Simulation summary

With hybrid DFT (HSE06), we obtain for Ru at the Ta position in M'-TaYO<sub>4</sub> [P2/c] (sublattice concentration 1/4) (remark: doubtful: it includes the strain energy of another functional's geometry) an energy of substitution of 7.82 eV.